Simulation summary

| crystal | case | method | remark | E(TS) − E(free molecule) − E(empty glass) [eV] | reaction barrier measured from the molecule's most stable state beside the bond [eV] |
|---|---|---|---|---|---|
| non-crystalline SiC hydrogenated to 42 at.% H (cell formula Si40C44H60) | reaction Si-C + H2S → Si-SH + H-C of one molecule with one Si-C bond, 1.89 Å bond (low-product choice), Si attacked with 4 C neighbours, leaving C with 1 H and 3 Si neighbours at 84°, 113° and 116° to the bond | r2SCAN+rVV10 | barely checked against measurements; the glass is a bond-switching model; probably about 0.2 eV too low, to judge by coupled cluster on molecules; the highest of 2 saddles | 1.89 | 1.72 |